Mg located at the Σ5 (001) twist grain boundary of bcc Mo (solute on the Mo site 1.7 Å away from the interface plane, boundary area of 0.99 nm² per solute atom) was studied in DFT-r2SCAN (remark: this method missed its lab check), where its solute segregation energy, referenced to a substitutional site in bulk Mo (negative values favour segregation) equals -0.22 eV.
Within r²SCAN+rVV10//rev-vdW-DF2, Al(N(CH3)2)Cp adsorbed on Al/Cu-terminated θ-CuAl2(101) (remark: the same calculation in rev-vdW-DF2 missed its lab check) is found to have a formation energy relative to Al(s), CH₄(g), NH₃(g) and H₂(g) of 6.52 eV.
one Au atom on free-standing pristine monolayer 1T-HfSe2 was studied in RPBE on r²SCAN+rVV10 geometries (remark: the same calculation in r2SCAN+rVV10 missed its lab check; may not be converged), where its Eb at the lowest-energy site, relative to the free atom (positive = bound) equals 0.54 eV.
Within HSE06 on r²SCAN geometries, an O atom (bonded to 1 In and 2 Ga; 3.42 Å from the defect) at an O vacancy (charge +2; the missing O was bonded to 1 In, 1 Ga and 2 Zn; nearest metals Ga at 2.2 Å, Zn at 2.2 Å, Zn at 2.3 Å, In at 2.5 Å and Zn at 2.9 Å) in a-In–Ga–Zn–O with cation ratio In:Ga:Zn = 1:3:6 (remark: such values missed their lab check; a learned potential made the glass) is found to have a C_Q (e²qQ/h) of ¹⁷O of 4.62 MHz.
An ordered monolayer of the amine C12H27N (R-NH2 → RNH2*, R = dodecyl) on bare Au(111) (4.58 molecules per nm², 1 per cell) was studied in BEEF-vdW on rev-vdW-DF2 geometries (remark: this kind of calculation missed its lab check; such changes were mostly too negative; without the herringbone reconstruction), where its work function change upon coating equals -2.67 eV.
Within HSE06 on r²SCAN geometries, InGaZnO₄:Ti (R3m, 25% substitution on the Zn site, [Ti] = 3.1×10²¹ cm⁻³) (gallium and zinc occupying different crystal layers, neutral dopant superlattice, r2SCAN cell parameters of the undoped host, site symmetry m (Cs), SOC excluded) (remark: not checked against measurements; another form is close in energy, and other methods may prefer it) is found to have a Fermi level position above the conduction band edge of the undoped host in the rigid-band approximation (RBA) at the same electron count of 2.006 eV and a Fermi-level DOS of the undoped crystal in the rigid-band approximation (RBA) at the same electron density n of 3.2e+21 per eV per cm³.
A vacancy of O next to a vacancy of Zr in HfZrO4 (space group Pc) (on the O site with 2 Hf + 1 Zr neighbours at a mean 2.11 Å, net spin 1 μB at charge +1 and 0 μB at charge 0, in a metastable form at charge 0) was studied in DD-r²SCAN + one-dimensional multiphonon theory with HSE06 coupling (remark: the host also self-traps holes; from an extrapolated curve; near or past the s-wave limit, so it only shows fast capture; such values missed their lab check badly, and real capture can be far faster), where its direct nonradiative multiphonon hole capture cross section at T = 300 K, initial charge state 0 equals 1.7e-14 cm².
Within LAK with a full core hole on r²SCAN geometries, an O atom (neighbours Zn at 2.00 Å (which has 4 O), In at 2.03 Å (5 O), In at 2.23 Å (6 O), In at 2.39 Å (6 O); 2.11 Å from the defect) at an O vacancy (charge +2; the missing O was bonded to 4 In; nearest metals In at 1.8 Å, In at 2.4 Å, In at 2.9 Å, In at 3.0 Å and Zn at 3.2 Å) in non-crystalline In-Zn oxide of metal composition In:Zn = 5:1 (remark: such values missed their lab check; a learned potential made the glass) is found to have an O K-edge XAS onset shift vs. the same atom in the defect-free structure of -0.38 eV and a ΔE_centroid (O K-edge XAS, relative to the same atom without the defect) of -0.33 eV.
Within DFT-HSE06, aluminum at the zirconium position complexed with gallium at the zirconium position in monoclinic ZrO₂ (space group P2₁/c, #14) (lowest formation energy configuration for each q) (remark: not checked against measurements) is found to have a relaxation volume of the defect with charge -2, electron chemical potential at the VBM of -5.1 Å^3, a V_rel (q = -2, EF = CBM) of -3.9 Å^3, a strain derivative of the defect formation energy, dE_f/dε, for biaxial tension in the (001) plane, q = -2, EF at the VBM of 169 meV/% and a strain coefficient of the formation energy for uniaxial stress along [100], tension positive, charge state q = -2, EF = VBM of -19 meV/%.
Ru(chd)(CO)3 adsorbed on Al-terminated RuAl(100) precovered with 1.9 CH3CH(CH2)CH3 per nm² (1.61 nm² cell, chd: 1,3-cyclohexadiene) was studied in rev-vdW-DF2, where its net Bader charge of the adsorbate equals -1.81 e, its work-function difference between the surface with and without the adsorbate equals -0.01 eV and its largest harmonic frequency of the adsorbed species equals 3093 1/cm.
An O atom (neighbours Ga at 1.87 Å (which has 4 O), Ga at 1.93 Å (4 O), Ga at 1.94 Å (5 O); 2.69 Å from the defect) at an O vacancy (charge +2; the missing O was bonded to 1 In, 2 Ga and 1 Zn; nearest metals Zn at 2.2 Å, Ga at 2.3 Å, Ga at 2.3 Å, In at 2.5 Å and Ga at 3.3 Å) in a-In–Ga–Zn–O with cation ratio In:Ga:Zn = 2:3:1 (1 eV broadening, energies calibrated against the measured ZnO peak) was studied in LAK with a full core hole on r²SCAN geometries (remark: not checked against measurements; a learned potential made the glass; includes a lasting rearrangement of the glass), where its oxygen K-edge photoabsorption cross section at peak 1 of 3 equals 1.21 Mb, its O K-edge XAS intensity at the top of peak 2 of 3 (as a cross section) equals 0.94 Mb and its σ_abs at the 3rd of 3 O K-edge peaks equals 0.39 Mb.
Within TASK on r²SCAN geometries, InN:C (P63mc, [C] = 2.0×10²¹ cm⁻³, 6.25% of In sites) (periodic array of neutral dopants, undoped r2SCAN lattice, site symmetry m, no SOC) (remark: not checked against measurements; the host is distorted throughout the cell) is found to have a M_rms·V_cell for dopant scattering of electrons (q = 0.55 Å⁻¹, states 1.44 eV from Ec) of 61 eV Å³.
Within harmonic transition-state theory on RPBE//rev-vdW-DF2, Ir(acac)(CO)₂* → Ir(acac)(CO)* + CO* on Ir(111) with 5.0 C₂H₅ nm⁻² preadsorbed (1.61 nm² cell, acac: acetylacetonate) (remark: may be too fast, as any rise to the separated fragments isn't counted) is found to have a log10 of the reactive sticking coefficient at 300 °C, neglecting site blocking by the layer of -24.4.
Within transition-state theory on r²SCAN+rVV10, the reaction O-AlEt2* + O3 → O-AlEt(CH2CH2-OOOH)* (oxidant's insertion; following O-H* + AlEt3 → O-AlEt2* + C2H6; the grafted Al is bonded to one O and one OH of the surface) on hydroxyl-terminated α-Al₂O₃(0001), 15.3 bridging OH per nm² (in-plane supercell area 1.37 nm²) (remark: not checked against measurements; a barrierless path may exist; a lower path may exist; its electronic state is in doubt; one determinant describes ozone poorly) is found to have a log10(k/s⁻¹) from the adsorbed state at 100 °C of 10.6, a log10(k/s⁻¹) from the adsorbed state at 200 °C of 10.9, a log10(k/s⁻¹) from the adsorbed state at 300 °C of 11.0 and a log10(k/s⁻¹) from the adsorbed state at 400 °C of 11.2.
The band of the Si-O stretch of OH bonded to Hf and Si (one mode per cell) at the reacting site before the step O-HfCl3* + H2S → O-HfCl2(SH)* + HCl (earlier: HfCl4 binds at O-H and loses Cl as HCl) on α-cristobalite SiO₂(101) slab bearing 4.9 single silanols (≡Si-OH) per square nanometer of surface (1.6 nm² per periodic cell) was studied in rev-vdW-DF2 (remark: such values missed their lab check in r2SCAN+rVV10; less sure, as it couples to atoms that were held), where its harmonic normal-mode frequency equals 800 1/cm.
An interstitial boron atom in alpha-SnO was studied in DD-RSH-CAM + a hydrogenic model with r²SCAN's band mass (remark: an unsure finite-size correction; a lower state may be missing; the host's gap may be too wide; this method missed its lab check), where its donor level (+/0) above Ev equals 0.55 eV.